Calculated properties

Li₉Al₄ (space group C2/m, #12), (001) surface, 10.3 Å thick film / r2SCAN+D3(BJ) / work function 2.83 eV
PtCu₄ (space group Immm, #71), (001) surface, 19.5 Å thick film / PBEsol / work function 4.54 eV
cubic CaF₂, (311) surface, 9.7 Å thick film / PBEsol (remark: doubtful: it includes the strain energy of another functional's geometry) / surface energy 1.03 J/m²; vs expt.: CaF2 (Fm-3m): surface energy 0.45 J/m² (298 K)
B1 GeC, substitutional B impurity at the C site (B_C), 1-in-16 replacement / PBEsol / density of states within about 0.4 eV of the Fermi level 0.351 states/eV per atom
Al₂B₄N₃P₃ (space group Cm, #8) / PET-OMat-S (machine-learned potential) / volume 10.6 Å³ per atom
TaW₃S₆Te₂ (space group P3m1, #156), substitutional Sb impurity at the Te site (Sb_Te) (next to 3 W), x_Sb = 25% / rev-vdW-DF2 / lattice constant a 3.234 Å / lattice constant c 26.07 Å / mean distance from the doped site to its 3 nearest neighbours 2.878 Å / change in volume per atom -0.844 %
Sr₂TiSnO₆ (space group I4/m, #87) / PBE / computed band gap 2.82 eV
Ga₂Al₃Sb₅ (space group C2, #5), (100) surface, 14.5 Å thick film / PBEsol / computed band gap 0.38 eV